Simulation summary

Q: What does PET-OMat-S (machine-learned potential) give for neutral Fe<sub>Al</sub> (site 2 of 2) in TiMnFe<sub>2</sub>Ir<sub>2</sub>Al<sub>2</sub> [P-4m2, tetragonal] (32-atom supercell, referenced to the pure elements)?
A: The formation energy E<sub>f</sub> is 1.9 eV.